Relaxed structures from a DFT study of N on O's site next to Nb on Sn's site in SnO2 (P42/mnm)

They can include metastable forms and reference structures, such as a clean host or a free molecule. Learned potentials proposed many of the starting structures, and made any amorphous part.

A periodic cell (NNbO79Sn39, charge +1, net moment 1 μB), relaxed in HSE06:
120
Lattice="9.5091 -4.7546 -6.3757 -4.7546 -9.5091 6.3757 -9.5091 4.7546 -6.3757" pbc="T T T"
O 0.897 -0.916 -11.245
O 1.451 -3.279 -9.578
O -1.445 -1.447 -9.593
O -3.282 1.439 -9.58
O -3.842 -5.675 -7.961
O -0.907 -3.818 -7.977
O 3.838 -3.831 -7.977
Sn -2.362 -2.373 -7.969
Sn 2.384 -2.374 -7.974
O -3.815 -0.924 -7.976
O 0.921 -0.925 -7.978
O -5.656 0.913 -7.971
N -3.334 -8.088 -6.376
O -1.432 -6.179 -6.376
O 3.3 -6.21 -6.376
Sn 4.743 -4.754 -6.376
Sn -4.757 -4.733 -6.376
Sn 0.017 -4.742 -6.376
O -3.291 -3.29 -6.376
O 1.467 -3.292 -6.376
O 6.204 -3.298 -6.376
O -6.205 -1.459 -6.376
O -1.444 -1.452 -6.376
Sn -4.739 -0.018 -6.376
Sn 0.003 -0.001 -6.376
O -3.295 1.446 -6.376
O -8.048 1.451 -6.376
O -5.671 -8.616 -4.869
O -0.919 -8.59 -4.794
O 3.831 -8.592 -4.778
Sn 7.097 -7.17 -4.768
Sn -7.156 -7.11 -4.79
Sn -2.356 -7.107 -4.777
Sn 2.378 -7.13 -4.78
O -3.842 -5.675 -4.791
O 0.932 -5.665 -4.775
O 5.686 -5.682 -4.793
O -5.687 -3.835 -4.781
O -0.907 -3.818 -4.775
O 3.838 -3.831 -4.775
Sn -7.135 -2.374 -4.782
Sn -2.362 -2.373 -4.784
Sn 2.384 -2.374 -4.778
O -8.587 -0.915 -4.781
O -3.815 -0.924 -4.776
O 0.921 -0.925 -4.775
O -5.656 0.913 -4.782
Sn -7.105 2.355 -4.789
O -1.472 -10.95 -3.203
Sn -4.75 -9.507 -3.183
Sn -0.006 -9.499 -3.193
Sn 4.744 -9.516 -3.182
O -3.312 -8.062 -3.195
O 6.208 -8.061 -3.171
O 1.451 -8.049 -3.189
O -6.202 -6.236 -3.201
O -1.46 -6.204 -3.181
O 3.306 -6.213 -3.187
Sn -4.765 -4.762 -3.194
Sn 4.764 -4.767 -3.192
Sn -9.515 -4.744 -3.184
Sn 0.005 -4.748 -3.186
O -8.058 -3.294 -3.188
O -3.301 -3.307 -3.206
O 1.451 -3.279 -3.174
O -6.203 -1.459 -3.189
O -10.969 -1.45 -3.196
O -1.445 -1.447 -3.16
Sn -9.504 0.006 -3.191
Sn -4.745 -0.012 -3.185
O -3.282 1.439 -3.172
Sn 2.353 -11.865 -1.587
O 0.904 -10.422 -1.594
O -5.679 -8.595 -1.602
O -0.935 -8.583 -1.6
O 3.822 -8.589 -1.595
Sn -7.136 -7.142 -1.598
Sn -2.389 -7.132 -1.593
Sn 2.374 -7.129 -1.594
O -8.584 -5.684 -1.602
O -3.84 -5.677 -1.598
O 0.922 -5.669 -1.595
O -10.428 -3.835 -1.582
O -5.678 -3.838 -1.599
O -0.923 -3.824 -1.588
Sn -11.866 -2.353 -1.6
Sn -7.131 -2.375 -1.596
Sn -2.412 -2.415 -1.608
Sn 2.404 -2.4 -1.587
O -8.577 -0.91 -1.601
O -3.823 -0.928 -1.583
O 0.897 -0.916 -1.508
O -1.458 -10.958 0
O 3.296 -10.962 0
Sn -0.016 -9.491 0
O -3.309 -8.054 0
O 1.445 -8.045 0
O -10.958 -6.211 0
O -6.216 -6.223 0
O -1.464 -6.211 0
Sn -9.486 -4.761 0
Sn -4.772 -4.768 0
Sn -0.003 -4.764 0
O -8.045 -3.3 0
O -3.308 -3.313 0
O -1.46 -1.465 0
Nb -0.076 -0.076 0
O 0.904 -10.422 1.594
O -5.679 -8.595 1.601
O -0.935 -8.583 1.599
Sn -7.136 -7.142 1.597
Sn -2.389 -7.132 1.592
O -8.584 -5.684 1.602
O -3.84 -5.677 1.598
O -0.923 -3.824 1.587
O -1.472 -10.949 3.202
Sn -4.75 -9.507 3.182
O -3.312 -8.062 3.194
O -6.202 -6.236 3.2
O -5.671 -8.617 4.868

A periodic cell (NNbO79Sn39), relaxed in HSE06:
120
Lattice="9.5091 -4.7546 -6.3757 -4.7546 -9.5091 6.3757 -9.5091 4.7546 -6.3757" pbc="T T T"
O 0.886 -0.967 -11.144
O 1.462 -3.309 -9.555
O -1.465 -1.465 -9.554
Sn -0.012 -0.011 -9.571
O -3.31 1.464 -9.557
O -3.823 -5.667 -7.966
O -0.926 -3.839 -7.961
O 3.836 -3.829 -7.971
Sn -2.383 -2.382 -7.966
Sn 2.384 -2.371 -7.973
O -3.836 -0.923 -7.967
O 0.931 -0.908 -7.982
O -5.678 0.924 -7.967
O 3.302 -6.212 -6.378
Sn -4.759 -4.754 -6.373
Sn 4.754 -4.754 -6.376
Sn 0.013 -4.742 -6.365
O -3.299 -3.303 -6.369
O 1.461 -3.29 -6.382
O 6.202 -3.293 -6.378
O -6.208 -1.457 -6.372
O -1.454 -1.449 -6.383
Sn -4.755 0.002 -6.375
O -8.049 1.45 -6.374
O -3.298 1.458 -6.379
N -3.296 -8.05 -6.293
O -1.443 -6.197 -6.318
Nb -2.447 -7.201 -4.887
O -5.723 -8.621 -4.769
O -0.921 -8.559 -4.777
O 3.831 -8.589 -4.783
Sn -7.139 -7.137 -4.781
Sn 2.38 -7.128 -4.781
Sn 7.129 -7.134 -4.78
O -3.806 -5.677 -4.777
O 0.943 -5.662 -4.779
O 5.675 -5.676 -4.781
O -5.677 -3.836 -4.781
O -0.907 -3.812 -4.78
O 3.833 -3.832 -4.782
Sn -7.134 -2.376 -4.78
Sn -2.371 -2.373 -4.784
Sn 2.375 -2.378 -4.779
O -8.591 -0.923 -4.775
O -3.832 -0.92 -4.783
O 0.922 -0.919 -4.79
O -5.676 0.924 -4.782
Sn -7.139 2.372 -4.779
O -3.282 -8.036 -3.264
O -1.457 -10.953 -3.196
Sn 0.007 -9.505 -3.189
Sn 4.753 -9.509 -3.189
O 1.458 -8.051 -3.187
O 6.205 -8.056 -3.187
O -6.202 -6.212 -3.195
O -1.455 -6.208 -3.207
O 3.305 -6.214 -3.184
Sn -9.51 -4.753 -3.189
Sn -0.012 -4.767 -3.185
Sn 4.753 -4.753 -3.186
Sn -4.752 -4.749 -3.188
O -8.053 -3.3 -3.187
O -3.298 -3.298 -3.191
O 1.456 -3.306 -3.189
O -10.973 -1.462 -3.179
O -6.21 -1.457 -3.186
O -1.463 -1.452 -3.191
Sn -9.514 -0.004 -3.18
Sn -4.755 -0.001 -3.189
Sn -0.004 -0.003 -3.194
O -3.305 1.461 -3.193
Sn 2.376 -11.89 -1.596
O 0.925 -10.427 -1.594
O -5.665 -8.577 -1.606
O -0.928 -8.588 -1.603
O 3.83 -8.591 -1.591
Sn -7.13 -7.128 -1.597
Sn -2.354 -7.108 -1.618
Sn 2.378 -7.128 -1.591
O -8.587 -5.673 -1.594
O -3.835 -5.683 -1.602
O 0.925 -5.675 -1.587
O -10.421 -3.82 -1.591
O -5.677 -3.835 -1.594
O -0.92 -3.828 -1.589
Sn -11.903 -2.392 -1.591
Sn -7.134 -2.378 -1.592
Sn -2.378 -2.378 -1.595
Sn 2.37 -2.379 -1.596
O -8.593 -0.927 -1.586
O -3.834 -0.922 -1.595
O 0.906 -0.941 -1.606
O -1.454 -10.962 0
O 3.31 -10.977 0.003
Sn -4.747 -9.501 -0.009
Sn -0.002 -9.507 -0.001
O 1.454 -8.054 0.001
O -3.29 -8.044 -0.025
O -10.978 -6.198 0.003
O -6.211 -6.208 -0.002
O -1.452 -6.205 0
Sn -9.509 -4.757 0.001
Sn -4.754 -4.756 -0.001
Sn 0.001 -4.752 0.004
O -8.057 -3.298 0.005
O -3.301 -3.302 -0.001
O -1.463 -1.459 0
Sn -0.011 -0.009 -0.002
O 0.923 -10.428 1.593
O -5.674 -8.585 1.585
O -0.921 -8.585 1.592
Sn -7.131 -7.133 1.592
Sn -2.379 -7.132 1.586
O -8.588 -5.673 1.593
O -3.835 -5.678 1.593
O -0.924 -3.835 1.601
O -1.458 -10.96 3.189
O -3.304 -8.058 3.173
O -6.21 -6.21 3.187
O -5.696 -8.599 4.769

A periodic cell (NNbO79Sn39, charge +1, net moment 1 μB), relaxed in DD-r2SCAN (24.3% exact exchange):
120
Lattice="9.4416 -4.7208 -6.343 -4.7208 -9.4416 6.343 -9.4416 4.7208 -6.343" pbc="T T T"
O 0.891 -0.915 -11.179
O 1.439 -3.258 -9.527
O -1.436 -1.437 -9.542
O -3.262 1.427 -9.53
O -3.813 -5.637 -7.92
O -0.903 -3.789 -7.935
O 3.809 -3.801 -7.935
Sn -2.346 -2.357 -7.927
Sn 2.367 -2.356 -7.932
O -3.787 -0.92 -7.934
O 0.916 -0.92 -7.935
O -5.619 0.909 -7.929
N -3.31 -8.029 -6.343
O 3.277 -6.165 -6.343
O -1.42 -6.132 -6.343
Sn -4.724 -4.701 -6.343
Sn 0.017 -4.707 -6.343
Sn 4.709 -4.72 -6.343
O -3.271 -3.269 -6.343
O 1.455 -3.269 -6.343
O 6.158 -3.278 -6.343
O -6.159 -1.448 -6.343
O -1.434 -1.44 -6.343
Sn -4.707 -0.018 -6.343
Sn 0.002 -0.001 -6.343
O -7.995 1.44 -6.343
O -3.275 1.434 -6.343
O -5.637 -8.553 -4.837
O -0.915 -8.526 -4.769
O 3.8 -8.53 -4.753
Sn -7.106 -7.061 -4.764
Sn 2.36 -7.079 -4.755
O -3.813 -5.637 -4.766
O 0.926 -5.626 -4.75
O 5.646 -5.644 -4.768
O -5.651 -3.807 -4.757
O -0.903 -3.789 -4.75
O 3.809 -3.801 -4.75
Sn -7.085 -2.358 -4.757
Sn -2.346 -2.357 -4.759
Sn 2.367 -2.356 -4.754
O -8.524 -0.909 -4.757
O -3.787 -0.92 -4.751
O 0.916 -0.92 -4.75
O -5.619 0.909 -4.757
Sn -7.057 2.339 -4.763
Sn -2.338 -7.054 -4.75
Sn 7.043 -7.122 -4.742
O -1.46 -10.87 -3.186
Sn -4.717 -9.44 -3.164
Sn -0.007 -9.431 -3.175
Sn 4.708 -9.449 -3.165
O -3.29 -8.005 -3.178
O 1.438 -7.993 -3.172
O 6.16 -8.007 -3.153
O -6.158 -6.19 -3.183
O -1.447 -6.156 -3.162
O 3.283 -6.168 -3.17
Sn -9.448 -4.71 -3.167
Sn -4.733 -4.729 -3.177
Sn 0.005 -4.714 -3.169
Sn 4.729 -4.733 -3.175
O -8.004 -3.273 -3.171
O -3.282 -3.287 -3.19
O 1.439 -3.258 -3.158
O -10.889 -1.436 -3.18
O -6.158 -1.447 -3.172
Sn -9.436 0.007 -3.174
Sn -4.713 -0.012 -3.168
O -3.262 1.427 -3.156
O -1.436 -1.437 -3.143
Sn 2.335 -11.782 -1.579
O 0.899 -10.35 -1.585
O -5.642 -8.532 -1.592
O -0.931 -8.52 -1.591
O 3.791 -8.528 -1.586
Sn -7.087 -7.092 -1.589
Sn -2.373 -7.081 -1.584
Sn 2.356 -7.078 -1.586
O -8.524 -5.646 -1.593
O -3.812 -5.639 -1.59
O 0.918 -5.63 -1.586
O -10.356 -3.805 -1.574
O -5.641 -3.809 -1.59
O -0.919 -3.795 -1.579
Sn -7.082 -2.358 -1.588
Sn -2.398 -2.401 -1.601
Sn 2.385 -2.381 -1.579
Sn -11.779 -2.333 -1.593
O -8.515 -0.906 -1.592
O -3.796 -0.923 -1.575
O 0.891 -0.914 -1.507
O -1.447 -10.878 0
O 3.275 -10.885 0
Sn -0.016 -9.424 0
O -3.288 -7.999 0
O 1.432 -7.989 0
O -10.882 -6.163 0
O -6.172 -6.177 0
O -1.453 -6.164 0
Sn -9.421 -4.726 0
Sn -4.74 -4.734 0
Sn -0.004 -4.729 0
O -7.991 -3.278 0
O -3.289 -3.293 0
O -1.455 -1.459 0
Nb -0.077 -0.077 0
O 0.899 -10.35 1.586
O -5.642 -8.532 1.593
O -0.931 -8.52 1.592
Sn -7.087 -7.092 1.589
Sn -2.373 -7.081 1.585
O -8.524 -5.646 1.594
O -3.812 -5.639 1.59
O -0.919 -3.795 1.58
O -1.461 -10.869 3.186
Sn -4.717 -9.44 3.164
O -3.29 -8.005 3.178
O -6.158 -6.19 3.184
O -5.637 -8.554 4.837

A periodic cell (NNbO79Sn39), relaxed in DD-r2SCAN (24.3% exact exchange):
120
Lattice="9.4416 -4.7208 -6.343 -4.7208 -9.4416 6.343 -9.4416 4.7208 -6.343" pbc="T T T"
O 0.882 -0.963 -11.086
O 1.45 -3.288 -9.506
O -1.454 -1.454 -9.505
Sn -0.013 -0.013 -9.521
O -3.288 1.451 -9.508
O -3.794 -5.627 -7.926
O -0.921 -3.809 -7.921
O 3.808 -3.8 -7.93
Sn -2.366 -2.366 -7.925
Sn 2.368 -2.354 -7.932
O -3.807 -0.919 -7.926
O 0.926 -0.906 -7.94
O -5.639 0.919 -7.926
N -3.274 -7.996 -6.266
O 3.28 -6.166 -6.345
O -1.429 -6.15 -6.294
Sn -4.726 -4.72 -6.341
Sn 0.014 -4.708 -6.334
Sn 4.721 -4.721 -6.343
O -3.278 -3.281 -6.337
O 1.45 -3.268 -6.348
O 6.157 -3.272 -6.345
O -6.162 -1.445 -6.339
O -1.442 -1.438 -6.349
Sn -4.721 0.002 -6.342
O -7.993 1.437 -6.341
O -3.276 1.445 -6.346
Nb -2.431 -7.152 -4.862
O -0.91 -8.498 -4.75
O 3.802 -8.526 -4.759
Sn -7.088 -7.087 -4.756
Sn 2.364 -7.078 -4.756
Sn 7.078 -7.084 -4.755
O -3.779 -5.633 -4.75
O 0.937 -5.624 -4.755
O 5.636 -5.638 -4.756
O -5.64 -3.807 -4.757
O -0.902 -3.784 -4.756
O 3.805 -3.803 -4.757
Sn -7.083 -2.359 -4.756
Sn -2.355 -2.356 -4.759
Sn 2.359 -2.361 -4.755
O -8.527 -0.918 -4.752
O -3.803 -0.916 -4.758
O 0.918 -0.916 -4.765
O -5.637 0.919 -4.757
Sn -7.087 2.355 -4.755
O -5.684 -8.559 -4.744
O -1.444 -10.874 -3.179
Sn 0.01 -9.439 -3.171
Sn 4.719 -9.442 -3.172
O -3.264 -7.985 -3.239
O 1.447 -7.996 -3.17
O 6.159 -8.001 -3.17
O -6.156 -6.167 -3.178
O -1.441 -6.162 -3.186
O 3.283 -6.167 -3.168
Sn -9.441 -4.72 -3.173
Sn -4.72 -4.714 -3.17
Sn -0.01 -4.732 -3.169
Sn 4.719 -4.72 -3.169
O -7.996 -3.279 -3.171
O -3.278 -3.276 -3.174
O 1.444 -3.285 -3.173
O -10.891 -1.449 -3.165
O -6.164 -1.445 -3.17
O -1.45 -1.441 -3.174
Sn -9.446 -0.004 -3.164
Sn -4.72 -0.001 -3.172
Sn -0.003 -0.004 -3.176
O -3.283 1.448 -3.176
Sn 2.36 -11.806 -1.587
O 0.921 -10.356 -1.584
O -5.627 -8.516 -1.596
O -0.922 -8.527 -1.594
O 3.8 -8.528 -1.583
Sn -7.078 -7.079 -1.588
Sn -2.338 -7.06 -1.608
Sn 2.361 -7.078 -1.583
O -8.523 -5.636 -1.586
O -3.807 -5.645 -1.594
O 0.921 -5.636 -1.579
O -10.346 -3.791 -1.584
O -5.64 -3.806 -1.585
O -0.915 -3.799 -1.581
Sn -11.815 -2.373 -1.586
Sn -7.084 -2.361 -1.584
Sn -2.361 -2.362 -1.587
Sn 2.354 -2.363 -1.587
O -8.529 -0.921 -1.578
O -3.804 -0.918 -1.586
O 0.901 -0.938 -1.597
O -1.441 -10.882 0.001
O 3.289 -10.898 0.004
Sn -4.713 -9.436 -0.007
Sn -0.002 -9.439 -0.001
O -3.269 -7.991 -0.024
O 1.442 -7.998 0.001
O -10.897 -6.152 0.004
O -6.164 -6.164 -0.002
O -1.44 -6.16 0
Sn -9.44 -4.724 0
Sn -4.72 -4.724 -0.001
Sn 0.001 -4.718 0.003
O -8.001 -3.277 0.005
O -3.279 -3.281 -0.001
O -1.452 -1.449 0
Sn -0.012 -0.012 -0.001
O 0.919 -10.356 1.585
O -5.635 -8.523 1.577
O -0.916 -8.523 1.584
Sn -7.08 -7.083 1.584
Sn -2.362 -7.082 1.578
O -8.524 -5.636 1.585
O -3.805 -5.64 1.585
O -0.919 -3.806 1.592
O -1.445 -10.881 3.174
O -3.282 -8.003 3.157
O -6.163 -6.165 3.172
O -5.658 -8.539 4.745

A periodic cell (NNbO79Sn39, charge +1, net moment 1 μB), relaxed in r2SCAN:
120
Lattice="9.5192 -4.7596 -6.4013 -4.7596 -9.5192 6.4013 -9.5192 4.7596 -6.4013" pbc="T T T"
O 0.899 -0.921 -11.284
O 1.451 -3.284 -9.615
O -1.448 -1.448 -9.631
O -3.287 1.439 -9.618
O -3.847 -5.682 -7.992
O -0.91 -3.821 -8.009
O 3.84 -3.833 -8.009
Sn -2.365 -2.376 -8
Sn 2.386 -2.376 -8.005
O -3.819 -0.926 -8.008
O 0.922 -0.927 -8.008
O -5.664 0.915 -8.002
N -3.339 -8.097 -6.401
O -1.433 -6.183 -6.401
O 3.303 -6.216 -6.401
Sn 4.747 -4.758 -6.401
Sn -4.764 -4.738 -6.401
Sn 0.017 -4.746 -6.401
O -3.297 -3.295 -6.401
O 1.468 -3.296 -6.401
O 6.209 -3.303 -6.401
O -6.211 -1.46 -6.401
O -1.446 -1.453 -6.401
Sn -4.745 -0.018 -6.401
Sn 0.002 -0.001 -6.401
O -3.301 1.447 -6.401
O -8.059 1.451 -6.401
O -5.682 -8.623 -4.883
O -0.923 -8.598 -4.814
O 3.832 -8.601 -4.796
Sn 7.104 -7.178 -4.789
Sn -7.165 -7.118 -4.808
Sn -2.359 -7.114 -4.797
Sn 2.379 -7.137 -4.799
O -3.847 -5.683 -4.81
O 0.933 -5.672 -4.794
O 5.692 -5.688 -4.812
O -5.696 -3.838 -4.8
O -0.91 -3.821 -4.794
O 3.84 -3.833 -4.794
Sn -7.144 -2.377 -4.801
Sn -2.365 -2.376 -4.802
Sn 2.386 -2.376 -4.797
O -8.596 -0.917 -4.8
O -3.819 -0.926 -4.795
O 0.922 -0.927 -4.794
O -5.664 0.914 -4.8
Sn -7.114 2.357 -4.807
O -1.474 -10.96 -3.215
Sn -4.756 -9.518 -3.193
Sn -0.007 -9.509 -3.205
Sn 4.748 -9.526 -3.195
O -3.317 -8.071 -3.208
O 1.45 -8.058 -3.201
O 6.213 -8.071 -3.183
O -6.208 -6.242 -3.213
O -1.461 -6.21 -3.193
O 3.309 -6.219 -3.199
Sn -4.771 -4.766 -3.206
Sn 0.004 -4.753 -3.198
Sn 4.768 -4.772 -3.204
Sn -9.526 -4.749 -3.196
O -8.069 -3.298 -3.2
O -3.307 -3.312 -3.218
O 1.451 -3.284 -3.187
O -6.21 -1.46 -3.202
O -10.981 -1.45 -3.208
O -1.447 -1.448 -3.171
Sn -9.515 0.006 -3.203
Sn -4.751 -0.012 -3.197
O -3.288 1.439 -3.184
Sn 2.354 -11.878 -1.593
O 0.905 -10.434 -1.6
O -5.688 -8.603 -1.606
O -0.939 -8.591 -1.606
O 3.823 -8.598 -1.601
Sn -7.145 -7.15 -1.604
Sn -2.393 -7.14 -1.599
Sn 2.375 -7.137 -1.6
O -8.594 -5.691 -1.608
O -3.845 -5.685 -1.605
O 0.924 -5.676 -1.601
O -10.442 -3.839 -1.587
O -5.687 -3.841 -1.605
O -0.925 -3.827 -1.594
Sn -11.878 -2.354 -1.604
Sn -7.14 -2.378 -1.602
Sn -2.416 -2.418 -1.612
Sn 2.405 -2.402 -1.594
O -8.586 -0.912 -1.607
O -3.827 -0.929 -1.589
O 0.899 -0.92 -1.519
O -1.46 -10.968 0
O 3.3 -10.973 0
Sn -0.017 -9.501 0
O -3.314 -8.064 0
O 1.445 -8.054 0
O -10.97 -6.216 0
O -6.223 -6.229 0
O -1.466 -6.217 0
Sn -9.497 -4.766 0
Sn -4.779 -4.773 0
Sn -0.004 -4.769 0
O -8.056 -3.304 0
O -3.316 -3.32 0
O -1.466 -1.47 0
Nb -0.07 -0.07 0
O 0.905 -10.434 1.601
O -5.688 -8.603 1.607
O -0.939 -8.591 1.607
Sn -7.145 -7.15 1.604
Sn -2.393 -7.14 1.6
O -8.594 -5.691 1.609
O -3.845 -5.685 1.605
O -0.925 -3.827 1.594
O -1.474 -10.959 3.215
Sn -4.756 -9.518 3.194
O -3.317 -8.071 3.209
O -6.208 -6.242 3.213
O -5.682 -8.623 4.883
